Q: What does HSE06 on r²SCAN geometries give for an O atom (bonded to 1 In and 2 Zn; to 1 In and 3 Zn without the defect; 1.54 Å from the defect) at an O vacancy holding two H (charge +2; as one H on metal and a hydroxyl; the missing O was bonded to 1 In, 1 Ga and 2 Zn; nearest metals Zn at 1.7 Å, Ga at 2.0 Å, Zn at 2.1 Å, In at 3.0 Å and Ga at 3.4 Å) in amorphous multicomponent oxide with In, Ga and Zn cations in a mole ratio of 3:1:2 (remark: such values missed their lab check; a learned potential made the glass; includes a lasting rearrangement of the glass)?
A: The ¹⁷O quadrupole coupling constant (C_Q) is 3.57 MHz.

Q: What does HSE06 on r²SCAN geometries give for a Zn atom (bonded to 3 O; to 4 O without the defect; 2.94 Å from the defect) at interstitial H (charge +1; as a hydroxyl; nearest metals Ga at 2.4 Å, In at 2.7 Å, Zn at 2.9 Å, In at 2.9 Å and Zn at 3.2 Å) in InGaZnO4 in a low-density amorphous state at 4.75 g/cm³ (remark: such values missed their lab check; a learned potential made the glass)?
A: The electric quadrupole interaction constant C_Q(⁶⁷Zn) is 49.1 MHz.

Q: What does r²SCAN+rVV10 give for the reaction Si-O + HF → Si-F + H-O of one molecule with one Si-O bond in amorphous-phase SiO2 (scission of a representative 1.63 Å bond, with 4 O around the attacked silicon and 2 Si subtending 126° at the leaving oxygen) (remark: this method missed its lab check on reaction energies; a learned potential made the glass)?
A: The net reaction energy E_rxn (reference: molecule in vacuum and empty glass matrix, negative values favorable) is 0.20 eV.

Task: estimate the DFT-LDA result for rutile TiO2 with 2 Sc for Ti and 1 O vacancy in 8 formula units (lowest arrangement found, (110) film clamped to the lattice of MoO2, space group Cm, the ideal rutile cell's axes a ≤ b) (remark: not checked against measurements; for one orientation of the dopants; undoped rutile TiO2 comes out much too soft; includes local shifts around the defects).
Answer: avg. Ti polar shift ∥ a 0.061 Å, mean Ti polar displacement ⟨ub⟩ 0.094 Å, polar displacement parallel to c averaged over titanium sites 0.000 Å and P_ionic from formal oxidation states 3.5 μC cm⁻²

Task: estimate the HISS result for H interstitial near the m-HfO2(001)/a-SiO2 interface (0.5 Å into the amorphous SiO2 from interface 1, bonded to 1 O at charge +1, bonded to 2 Hf at charge -1, Fermi level at the VBM of monoclinic HfO2, against H2 molecules) (remark: one site in one model; the H stays a proton, with its electrons on the stack's own atoms; not checked against measurements).
Answer: formation energy for a defect charge of 0 1.64 eV

Task: estimate the transition-state theory on ωB97M(2)//PBE0-D3(BJ) with Lindemann falloff result for the gas-phase reaction SiI3OCH(CH3)2 → CH3CHCH2 + SiI3OH (remark: the same calculation in ωB97M-V missed its lab check on main-group rates).
Answer: log10 of the first-order rate constant in s⁻¹ at 300 °C under 100 Pa of N2 -6.0

Q: What does rev-vdW-DF2 give for the reaction COOH* → CO2* + H* on Ru(0001) precovered with 11.8 O per nm² (1.02 nm² cell)?
A: The d(O–H) at the transition state for the bond being cleaved is 1.53 Å, the magnitude of the TS imaginary frequency with the slab atoms held fixed is 694 cm⁻¹, the total net Bader charge of the adsorbed species in the TS geometry is -0.39 e and the ΔZPE‡ (forward) is -0.20 eV.

Q: What does ωB97M(2)//PBE0-D3(BJ) give for the gas-phase reaction Se(NEtMe)2 → Se(NEtMe) + NEtMe (remark: not checked against measurements)?
A: The enthalpy of bond dissociation at 298 K is 184.5 kJ mol⁻¹.